Simulation summary

Compound	Case	Method	Remark	a_iso(²⁷Al) [MHz]	Axial part b of the aluminum-27 hyperfine interaction (A∥ = A_iso + 2b) [MHz]
wurtzite AlN	Si-Mg pair (SiAl–MgAl), charge +1, spin 1/2, about C1 symmetry, nucleus: Al with 4 N at 1.89 to 1.90 Å, 2.87 Å from the atom with the most spin	PBEsol on HSE06 geometries	rough, as it's sensitive to the k-mesh; the isotropic part lacks core polarization	4.09	0.32
sapphire (Al2O3)	Mo interstitial (Mo_i), charge +1, spin 1/2, about Ci symmetry, nucleus: Al with 6 O at 1.84 to 1.97 Å, 3.69 Å from the atom with the most spin, mean of 2 alike	DD-PBE0 on HSE06 geometries	the isotropic part lacks core polarization	8.41	0.81